{"compound": "ordered Ti3Te1.5Se0.5", "space_group": "Amm2", "method": "rMS-RPBEl", "remark": "doubtful: it includes the strain energy of another functional's geometry", "energy of mixing from Ti3Te2 and Ti3Se2 in the I4/mmm structure [meV/atom]": 4.576}